First-principles data

crystal	space group	case	theory	result	measured
hexagonal LaHBr₂	P6₃/mmc	-	HSE06+D3(BJ)	calculated lowest direct bandgap 4.851 eV	-
orthorhombic Ba₂Mg₂SiGe	Pmc2₁	-	DFT-PBEsol	formation energy from the elements -0.5 eV per atom	-
tetragonal CaZn₂Ga₄	I4/mmm	-	BEEF-vdW	formation energy from the elements -0.2 eV per atom	-
tetragonal MnS	I-4m2	-	SCAN+rVV10	largest local magnetic moment (spin contribution) 4.269 μ_B	MnS (α, Fm-3m): ordered moment = 5 μB (for Mn, low temperature, neutron diffraction)
orthorhombic RbNa₂H₃	Immm	+1.5% uniaxial strain along [001], other dimensions held	DFT-r2SCAN	ΔE vs. the undeformed cell 0.450 meV atom⁻¹; σ (uniaxial, tension positive) 0.511 GPa	-
Rh2InSn	P4/mmm	-	DFT-HSE06	cell volume per atom 16 Å3/atom	-
Ru4Zn3NiP4	P-43m	-	SevenNet-0 (machine-learned potential)	formation energy from the elements -0.3 eV per atom	-
orthorhombic Ca₂Pt₅AuAl₄	Cmmm	+1.5% uniaxial strain along [001], other dimensions held	HSE12	calculated band gap 0.0 eV	-